First-principles data

Within LDA on PBEsol geometries, random substitution of aluminum by molybdenum in CuAl2 (#140) (Al-site fraction 9%, overall site fraction 6.2/100) is found to have a g(E_F), electronic density of states per atom at the Fermi level of 0.38 states/(eV atom).

Within DFT-r2SCAN, a freestanding 2.96 nm thick membrane with (110) surface orientation, made of Rh (#225) (22-layer slab) (remark: magnetic here, unlike the bulk, perhaps spuriously; functionals differ widely on its moments) is found to have a g(E_F), electronic density of states per atom at the Fermi level of 1.27 states/(eV atom).

Within r2SCAN on PBEsol geometries, random substitution of tungsten by tin in W (#229) (3.0 defects per 100 lattice sites) is found to have a g(E_F), electronic density of states per atom at the Fermi level of 0.37 states/(eV atom).

Within DFT-r2SCAN, a free-standing 0.44 nm diameter [110] nanowire of Ru2Al3 (I4/mmm) (5 atoms per repeat, as Al3Ru2) (remark: magnetic here, unlike the bulk, perhaps spuriously; functionals differ widely on its moments; its moments gain little, and may vanish with more k-points) is found to have a g(E_F), electronic density of states per atom at the Fermi level of 0.848 states/(eV atom).

Within r2SCAN on PBEsol geometries, randomly distributed substitutional V on Ru sites in Ru (#194) (12.0 defects per 100 lattice sites) is found to have a g(E_F), electronic density of states per atom at the Fermi level of 0.81 states/(eV atom).

Within RPBE on rescaled r2SCAN geometries, a free-standing 2.31 nm thick (111) film of TiAl (P4/mmm) (indices of the four-atom cell, 10 atomic layers) (remark: a lower magnetic state may have been missed; functionals differ widely on its moments) is found to have a g(E_F), electronic density of states per atom at the Fermi level of 0.885 states/(eV atom).

A freestanding 1.8 nm thick membrane with (10-10) surface orientation, made of Ni2Al3 (#164) (16 atomic layers, symmetric Al termination) was studied in DFT-r2SCAN, where its g(E_F), electronic density of states per atom at the Fermi level equals 0.250 states/(eV atom).

A freestanding 2.39 nm thick membrane with (110) surface orientation, made of ScAl (#221) (10-layer slab) was studied in RPBE on rescaled r2SCAN geometries, where its g(E_F), electronic density of states per atom at the Fermi level equals 0.476 states/(eV atom).

Within r2SCAN on PBEsol geometries, randomly placed Co atoms on Ni sites in NiSi (Pnma) (3.1 per 100 lattice sites, or 6% of the Ni sites) is found to have a g(E_F), electronic density of states per atom at the Fermi level of 0.26 states/(eV atom).

Random substitution of aluminum by sulfur in NiAl (#221) (Al-site fraction 24%, overall site fraction 11.8/100) was studied in LDA on PBEsol geometries (remark: the lattice partly rebuilt itself on relaxing; not fully relaxed), where its g(E_F), electronic density of states per atom at the Fermi level equals 0.37 states/(eV atom).

Random substitution of silicon by indium in TiSi2 (#70) (Si-site fraction 18%, overall site fraction 11.9/100) was studied in r2SCAN on PBEsol geometries, where its g(E_F), electronic density of states per atom at the Fermi level equals 0.47 states/(eV atom).

Within PBEsol on rescaled r2SCAN geometries, a freestanding 0.2 nm thick membrane with (112) surface orientation, made of Pt2Si (#139) (1 monolayer) is found to have a g(E_F), electronic density of states per atom at the Fermi level of 0.434 states/(eV atom).